Computed values

- Au₂PbP₂ (Cmcm, orthorhombic): PBE density of states N(E) averaged over approximately EF ± 0.2 eV 0.338 states/eV per atom
- gold (Au) (I4/mmm, tetragonal), (100) face, film thickness 8.5 Å: PBE density of states N(E) averaged over approximately EF ± 0.2 eV 0.303 states/eV per atom
- Li₂AuGa(110) slab (F4̄3m, cubic), film thickness 4.4 Å: r²SCAN+SOC density of states N(E) averaged over approximately EF ± 0.2 eV 0.223 states/eV per atom
- molybdenum (Mo) (Im3̄m, cubic), (001) face, film thickness 4.7 Å: PBE density of states N(E) averaged over approximately EF ± 0.2 eV 2.233 states/eV per atom
- orthorhombic ruthenium diboride(100) slab, film thickness 7.1 Å: rVV10 density of states N(E) averaged over approximately EF ± 0.2 eV 0.311 states/eV per atom
- Hf₂TiC₃(001) slab (Immm, orthorhombic), film thickness 9.6 Å: PBEsol density of states N(E) averaged over approximately EF ± 0.2 eV 0.257 states/eV per atom
- nickel monoaluminide (NiAl), (110) surface slab, approximately 10 Å thick: PBEsol density of states N(E) averaged over approximately EF ± 0.2 eV 0.493 states/eV per atom
- WMoN2 (P-3m1), (10-10) surface, 9.8 Å film: PBEsol density of states N(E) averaged over approximately EF ± 0.2 eV 0.458 states/eV per atom
- NiAs-type chromium antimonide (P6₃/mmc, hexagonal): PBE density of states N(E) averaged over approximately EF ± 0.2 eV 0.564 states/eV per atom, average vF 4.629 10⁵ m/s, spin polarisation near the Fermi level 30.54 %, maximum spin magnetic moment on a single atom 2.655 μB [measured: ordered moment = 2.7 μB (B8_1 (NiAs type), for Cr, given as 2S, below Neel point, neutron diffraction)]
- CSi₃(112̄0) slab (R3m, rhombohedral), film thickness 8.3 Å: PBEsol density of states N(E) averaged over approximately EF ± 0.2 eV 0.289 states/eV per atom
- ruthenium (Ru) (Fm3̄m, cubic), (111) face, film thickness 8.7 Å: WC density of states N(E) averaged over approximately EF ± 0.2 eV 1.614 states/eV per atom
- SrCu₂Sb₂ (P4/nmm, tetragonal): r²SCAN+SOC density of states N(E) averaged over approximately EF ± 0.2 eV 0.311 states/eV per atom
- PdPtSTe (R3m, rhombohedral), ultrathin sheet, 4 monolayers: optB88-vdW density of states N(E) averaged over approximately EF ± 0.2 eV 0.606 states/eV per atom
- LaPd₂Ge₂ (I4/mmm, tetragonal): PBEsol density of states N(E) averaged over approximately EF ± 0.2 eV 0.568 states/eV per atom
- MoFe₂B₄(001) slab (Immm, orthorhombic), film thickness 18.8 Å: PBEsol density of states N(E) averaged over approximately EF ± 0.2 eV 0.513 states/eV per atom, spin polarisation near the Fermi level -54.84 %, maximum spin magnetic moment on a single atom 1.584 μB
- Cu₂MnSn(001) slab (Cmcm, orthorhombic), film thickness 8.6 Å: PBEsol density of states N(E) averaged over approximately EF ± 0.2 eV 0.500 states/eV per atom, maximum spin magnetic moment on a single atom 3.732 μB
- Ni (Fm-3m), (111) surface, 12.2 Å film: LDA density of states N(E) averaged over approximately EF ± 0.2 eV 1.880 states/eV per atom, spin polarisation near the Fermi level -80.73 %, maximum spin magnetic moment on a single atom 0.684 μB
- Na₂CoRuO₄ (C2/m, monoclinic): PBE density of states N(E) averaged over approximately EF ± 0.2 eV 0.574 states/eV per atom, spin polarisation near the Fermi level -73.05 %, maximum spin magnetic moment on a single atom 2.576 μB
- Co, (110) film, about 9 Å thick, with Pd for the outermost Co: LDA density of states N(E) averaged over approximately EF ± 0.2 eV 1.172 states/eV per atom, spin polarisation near the Fermi level -60.68 %, maximum spin magnetic moment on a single atom 1.734 μB
- ordered TiGa₀.₅Al₀.₅(110) slab (Pmmm, orthorhombic), film thickness 6.9 Å: PBE density of states N(E) averaged over approximately EF ± 0.2 eV 1.182 states/eV per atom
- hexagonal manganese antimonide(101̄0) slab, film thickness 3.5 Å: PBEsol density of states N(E) averaged over approximately EF ± 0.2 eV 0.463 states/eV per atom, spin polarisation near the Fermi level -38.58 %, maximum spin magnetic moment on a single atom 3.421 μB
- LiNbO3-type lithium osmate(112̄0) slab (R3c, rhombohedral), film thickness 10.1 Å: PBE density of states N(E) averaged over approximately EF ± 0.2 eV 0.453 states/eV per atom
- Co₂AlSi₂(0001) slab (P3̄m1, trigonal), film thickness 4.6 Å: PBE (remark: doubtful) density of states N(E) averaged over approximately EF ± 0.2 eV 0.335 states/eV per atom
- TaNbCS (Imm2, orthorhombic): PBEsol density of states N(E) averaged over approximately EF ± 0.2 eV 0.163 states/eV per atom, average vF 3.370 10⁵ m/s, GH 169.8 GPa, modulus of elasticity (Hill average) 415.6 GPa, Poisson's ratio (Hill) 0.224, polycrystalline longitudinal sound velocity 6.898 km/s
- L12 NbCo₃(111) slab, film thickness 8.3 Å: PBEsol density of states N(E) averaged over approximately EF ± 0.2 eV 1.588 states/eV per atom
- Mo₃CrN₄ (P6̄m2, hexagonal): r2SCAN density of states N(E) averaged over approximately EF ± 0.2 eV 0.499 states/eV per atom
- ZrNi, (010) surface slab, thickness ≈ 10 Å, Hf substituted for the outermost Zr: PBEsol density of states N(E) averaged over approximately EF ± 0.2 eV 0.914 states/eV per atom
- hcp cesium(0001) slab, film thickness 4.4 Å: LDA density of states N(E) averaged over approximately EF ± 0.2 eV 0.917 states/eV per atom
- B1 vanadium carbide(001) slab, film thickness 18.5 Å: LDA density of states N(E) averaged over approximately EF ± 0.2 eV 0.542 states/eV per atom
- InGaNSb (Cm, monoclinic), ultrathin sheet, 1-layer: PBEsol (remark: doubtful) density of states N(E) averaged over approximately EF ± 0.2 eV 0.217 states/eV per atom
- LuLaTe6 (Amm2): PBE+D3(BJ) (remark: doubtful) density of states N(E) averaged over approximately EF ± 0.2 eV 0.254 states/eV per atom
- antifluorite dirhodium phosphide: PBEsol density of states N(E) averaged over approximately EF ± 0.2 eV 0.306 states/eV per atom, average vF 8.845 10⁵ m/s